Calculated properties

- Zr₂SSeTe₂ in P3m1, trigonal: M11-L computed E_gap 0.00 eV
- AlGa₂InSb₄ in P4̄2m, tetragonal, +1% isotropic strain within the (001) plane: GGA-PBEsol lowest zone-center optical phonon frequency (negative if imaginary) 42.93 cm⁻¹
- AgAuAl2O4 in P-6m2: TASK effective mass of electrons 0.61 m0
- In5Sb3Se3 in Pmm2: PET-MAD-S 1.6 (machine-learned potential) (remark: without LO-TO splitting) highest phonon wavenumber at q = 0 (without LO–TO splitting) 235 cm⁻¹
- Ni₅Cr in Cmmm, orthorhombic: HSE06 hybrid DFT (remark: doubtful: the run may have ended in a false, metastable or unconverged electronic or spin state) lowest zone-center optical phonon frequency (negative if imaginary) -203.2 cm⁻¹
- HfSnSi₂O₈ in Cmmm, orthorhombic: r2SCAN meta-GGA hole effective mass (harmonic mean over directions) 1.561 m0
- vanadium disilicide in P6₂22, hexagonal, in the HfSi₂ lattice: rVV10 computed E_gap 0.00 eV
- LaZnGa in Ima2: r2SCAN+rVV10 N(E) within ~0.2 eV of E_F 0.392 states/eV per atom
- BeAg2Br4 in I-42m: PET-OMAD-S (machine-learned potential) bulk modulus K 17 GPa
- TiMg₆O₈ in Fm3̄m, cubic, -1.5% strain applied along the [001] axis: LDA+U computed E_gap 4.21 eV
- Cu₂Ca₂PAs in P6̄m2, hexagonal: DFT-LDA volume per atom 18.0 Å³ per atom
- HfWTiN3 in P-3m1: HSE06 hybrid DFT volume per atom 10.2 Å³ per atom